Crystal, System, Functional, Remark, Minimum nonbonded B(ads)···O(surf) distance [Å], Largest Δd(B-H) on adsorption [Å]
"B2H6 adsorbed on GaN(0001), with OH on three in four of the top Ga atoms and H2O on the rest", "coverage 0.95 per nm², intact", r2SCAN+rVV10, "the slab has an unscreened polarization field; the surface is metastable, as it has a lower form; at best metastable, as a reacted form is lower in r2SCAN+rVV10", 2.94, 0.007